Computed values

Formula, Space group, Theory, Formation energy [eV per atom], measured
trigonal K₁₄Ba₂O₉, P-3, r2SCAN, -1.41, -
trigonal Tl₃AcOs₂O₉, P-3m1, r2SCAN, -1.43, -
Mg2NiIr3Sn4, P-4m2, r2SCAN, -0.11, -
monoclinic Mg₂ZrNb₃N₆, C2/m, r2SCAN, -1.39, -
triclinic Au₁₃Ga₂, P-1, r2SCAN, -0.03, -
monoclinic Ni₂Cu₈Au, C2/m, r2SCAN, 0.02, -
In5Ga7, P1, r2SCAN, 0.06, -
orthorhombic Ba₅Rh, Pmma, r2SCAN, -0.09, -
triclinic C₁₆H₁₄N₄NiO₆S₄, P-1, r2SCAN+rVV10, -0.22, -
hexagonal ordered LiTa₀.₅Nb₀.₅Se₂, P-6m2, r2SCAN, -1.20, -
tetragonal Ti₂AgSn, P4/mmm, r2SCAN, -0.23, -
tetragonal FrRb₃H₄, I4/mmm, r2SCAN+rVV10, -0.25, -
L10 NiPd, P4/mmm, r2SCAN, 0.04, -
VF4, Pnnm, r2SCAN+U+rVV10, -2.96, VF4 (hexagonal): formation enthalpy -1403.3 kJ/mol (298 K)
Ac6TeO12, R-3, r2SCAN, -3.20, -
tetragonal MnCo₅Zn₂, I4/mmm, r2SCAN, -0.02, -
CuAu6Zn2, C2/m, r2SCAN, -0.13, -
monoclinic ReCl₅ (rhenium pentachloride), P2₁/c, r2SCAN+rVV10, -0.86, "formation enthalpy -89 kcal/mol, or -0.643 eV/atom (single crystal, 298 K)"
Ba2CuTaO6, Fm-3m, r2SCAN, -2.60, -
KLiSO4, P31c, r2SCAN, -2.05, -
orthorhombic HoNi₅Ge₃, Pnma, r2SCAN, -0.53, -
LaSc2Mg9, R-3m, r2SCAN, -0.03, -
orthorhombic LiEu₂AlSi₂, Ibam, r2SCAN, -0.54, -
monoclinic KCuMnCl₆, C2, r2SCAN+U+rVV10, -1.29, -